Ta6W5Nb in Immm, No. 71, (001) biaxial strain, ε = -0.5%
functional: PET-OMAD-S (machine-learned potential)
volume per atom: 16.6 Å3/atom

MgSrO4 in C2/m, No. 12, at 12 GPa
functional: HSE06+BSE
binding energy of the lowest Q = 0 exciton: 2.187 eV